DFT results

We ran Stillinger-Weber (force field) on Cd₃ZnSe₄ [Amm2] and found that its lowest optical phonon at the zone centre (negative if imaginary) is 73.46 cm⁻¹.
We ran optPBE-vdW on MgLa₂SnO₆ [R3̄] (+0.8% uniaxial strain along [0001]) and found that its lowest optical phonon at the zone centre (negative if imaginary) is -40.76 cm⁻¹.
When CsLi2RhCl6 [R-3] is calculated with DFT-r2SCAN, the lowest optical phonon at the zone centre (negative if imaginary) is 37.19 cm⁻¹, the mean electronic relative permittivity is 2.856, the long-wavelength refractive index (mean over directions) is 1.690 and the birefringence (extraordinary less ordinary index) is -0.143.
When La7In [Fm-3m] (+3% uniaxial strain along [110]) is calculated with HISS, the lowest optical phonon at the zone centre (negative if imaginary) is -41.35 cm⁻¹.
When Zr₄CdGa [I422] (-1% uniaxial strain along [110]) is calculated with DFT-HSE06, the lowest optical phonon at the zone centre (negative if imaginary) is 98.60 cm⁻¹.
When KSnFI2 [P21/m] (-3% biaxial strain in the (001) plane) is calculated with r2SCAN+D3(BJ), the lowest optical phonon at the zone centre (negative if imaginary) is 37.54 cm⁻¹.
When SrLi2O2 [I41/amd] is calculated with DFT-r2SCAN, the lowest optical phonon at the zone centre (negative if imaginary) is -103.4 cm⁻¹.
When TiNbN₂ [Pmma] is calculated with PET-OMat-S (machine-learned potential), the lowest optical phonon at the zone centre (negative if imaginary) is 181.7 cm⁻¹.
We ran DFT-HSE06 on Mg₃SnS₄ [P4/mmm] (+1.8% shear strain between [100] and [001]) and found that its lowest optical phonon at the zone centre (negative if imaginary) is 68.12 cm⁻¹.
We ran DFT-HSE06 on ScMgLa₂ [Pmm2] and found that its lowest optical phonon at the zone centre (negative if imaginary) is 18.22 cm⁻¹.
We ran DFT-r2SCAN on CaYIr₂Ga [Imm2] (+1.5% shear strain between [001] and [100]) and found that its lowest optical phonon at the zone centre (negative if imaginary) is 88.41 cm⁻¹.
When Ti₂AgPdGa₂ [P6̄m2] (at 12 GPa) is calculated with DFT-HSE06, the lowest optical phonon at the zone centre (negative if imaginary) is 82.61 cm⁻¹.
We ran DFT-r2SCAN on Th2NAsO [P3m1] (+1.5% biaxial strain in the (0001) plane) and found that its lowest optical phonon at the zone centre (negative if imaginary) is 88.62 cm⁻¹, its mean electronic relative permittivity is 8.501 and its long-wavelength refractive index (mean over directions) is 2.916.
We ran DFT-HSE06 on InGa₃P₃Sb [P3m1] and found that its lowest optical phonon at the zone centre (negative if imaginary) is 45.24 cm⁻¹.
We ran PET-OMat-S+D3(BJ) (machine-learned potential) on MgVO3 [Cmcm] (-3% uniaxial strain along [001]) and found that its lowest optical phonon at the zone centre (negative if imaginary) is 80.29 cm⁻¹.
We ran DFT-r2SCAN on CdSc₃N [Pm3̄m] (on the lattice of MgSc3N) and found that its lowest optical phonon at the zone centre (negative if imaginary) is 130.7 cm⁻¹.
We ran DFT-r2SCAN on In2Ga3AlP6 [P3m1] and found that its lowest optical phonon at the zone centre (negative if imaginary) is 42.09 cm⁻¹, its mean lattice thermal conductivity at 300 K is 37.70 W/(m K), its lattice thermal conductivity across the c axis at 300 K is 44.16 W/(m K) and its mean lattice thermal conductivity at 300 K with a single isotope of each element is 38.51 W/(m K).
We ran DFT-HSE06 on BaSrAsI [R3m] (-1.6% biaxial strain in the (11-20) plane) and found that its lowest optical phonon at the zone centre (negative if imaginary) is 54.11 cm⁻¹.
We ran DFT-PBEsol on CsRbBr2F2 [I4mm] (at 1 GPa) and found that its lowest optical phonon at the zone centre (negative if imaginary) is 36.73 cm⁻¹, its mean electronic relative permittivity is 3.004, its long-wavelength refractive index (mean over directions) is 1.733 and its birefringence (extraordinary less ordinary index) is 0.436.
When LuYTl₂Te₃S [Pm] (on the lattice of LaYTl2Te3S) is calculated with DFT-PBEsol, the lowest optical phonon at the zone centre (negative if imaginary) is 25.07 cm⁻¹.
We ran SevenNet-0 (machine-learned potential) on TaNbGe [Fmmm] (+2% uniaxial strain along [001]) and found that its lowest optical phonon at the zone centre (negative if imaginary) is 60.62 cm⁻¹.
When Ga₃AlAsSb₃ [Pmm2] (+1.2% biaxial strain in the (100) plane) is calculated with DFT-PBEsol, the lowest optical phonon at the zone centre (negative if imaginary) is 52.44 cm⁻¹.
We ran DFT-r2SCAN on Cs₂ZnH₄ [I4/mmm] and found that its lowest optical phonon at the zone centre (negative if imaginary) is -465.8 cm⁻¹, its mean electronic relative permittivity is 4.257, its long-wavelength refractive index (mean over directions) is 2.063 and its birefringence (extraordinary less ordinary index) is -0.199.
When Mo6RuCu [Pm-3] is calculated with MACE-MPA-0 (machine-learned potential), the lowest optical phonon at the zone centre (negative if imaginary) is 72.20 cm⁻¹.